TaMo5 [P-3m1] / HSE / density of states within about 0.2 eV of the Fermi level 0.461 states/eV per atom
MnOsAl [P4/nmm] / GGA-PBEsol / density 12.10 g/cm³ / mean distance to the nearest neighbour 2.496 Å / lattice constant a 2.812 Å / lattice constant c 9.447 Å / mean distance from the Os site to its 14 nearest neighbours 2.785 Å
Hf2ZrPb3 [Cmmm] / r²SCAN / volume 23.7 Å³/atom
YHf2N3 [I4/mmm] / PET-MAD-S 1.6 (machine-learned potential) / elastic constant C44 127.3 GPa / Poisson's ratio (Hill average) 0.205 / longitudinal speed of sound in a polycrystal 6.069 km/s / transverse speed of sound in a polycrystal 3.698 km/s / elastic Debye temperature 523.2 K
Sn2Cd3Se2Te3 [R3m] / PET-OMat-S (machine-learned potential) / lowest optical phonon at the zone centre (negative if imaginary) -30.08 cm⁻¹
Au2N2C2SO [Pm], +3% biaxial strain in the (001) plane / TASK / calculated smallest direct gap 2.976 eV
Mg2ZnO3 [P3m1], under an applied pressure of 3 GPa / r²SCAN / change in volume -2.172 %
WMnMoAl [F-43m], using the WMnFeAl cell parameters / SCAN / net magnetic moment 0.49 μB/atom